First-principles data

At the drift-diffusion with the PBEsol/HSE06 barrier level, the TiN-gated stack (high-k: 2.61 nm HfO₂, IL: 0.4 nm SiO₂) incorporating 2 N (O plane) and 4 Ir (contact plane) shows a gate threshold voltage of 0.509 V and a Qch/q of 3.06 10¹²/cm². According to PBE, the TiC-gated stack (high-k: 1.2 nm HfO₂, IL: 0.4 nm SiO₂) incorporating 3 C (O plane) and 4 W (contact plane) has a gate threshold voltage of 0.524 V, a Qch/q of 4.00 10¹²/cm², an effective work function φ_eff of 4.71 eV and a work of separation per unit area of 8.35 J/m^2.